a 6-atom Co cluster on Si(111), with one CH3 on each top Si atom (unreacted with the surface) was studied in HSE06+D3(BJ)//r2SCAN+rVV10 (remark: the same calculation in r2SCAN+rVV10 missed its lab check; may include a change of the surface itself; an atom lies within the surface; the lowest form lies wholly beneath the top layer; another search's cluster is lower in this method; a larger cell may hold a lower, longer shape; the program warned about an electronic state; the flat form isn't level), where its E(heaped or upright) − E(flat-lying) equals -0.81 eV. Within HSE06 on r2SCAN geometries, an O atom (bonded to 2 In and 1 Ga; 3.84 Å from the defect) at an O vacancy (charge +2; the missing O was bonded to 2 In and 1 Ga; nearest metals Ga at 2.3 Å, In at 2.5 Å, In at 2.6 Å, Zn at 2.9 Å and In at 3.1 Å) in amorphous In-Ga-Zn oxide (In:Ga:Zn = 3:2:1) (remark: such values missed their lab check; a learned potential made the glass) is found to have an oxygen-17 quadrupolar coupling C_Q of 5.06 MHz.